DFT results

free-standing HfO2 slab (parent phase: polar orthorhombic Pca21, orientation: (011), cation layers: 8), polar c axis, -1.5% in-plane biaxial strain, unpassivated, face labels refer to the polarization before relaxation by LDA on r²SCAN+rVV10 geometries (remark: not checked against measurements; the film left that phase as it relaxed, and what it became depends on the search) → surface excess energy per unit area, averaged over both sides and referenced to the equally strained crystal 1.578 J/m2, E_rel (ref. bulk m-phase, P21/c, at zero strain) 492.0 meV per cation, vacuum level (VL) offset of the +P face with respect to the −P face 0.00 eV
free-standing Hf0.5Zr0.5O2 slab (parent phase: polar orthorhombic Pca21, orientation: (010), cation layers: 2), polar axis c, Hf and Zr in alternate planes, in-plane lattice relaxed, with areas as cut, bare by HSE06 on r²SCAN+rVV10 geometries (remark: not checked against measurements; the film left that phase as it relaxed, and what it became depends on the search) → slab energy in excess of the bulk crystal divided by the total area of both surfaces 1.542 J/m2, E_rel (reference: bulk monoclinic P21/c) 1344.7 meV per cation, magnitude of the vacuum-level offset between the two faces 0.00 eV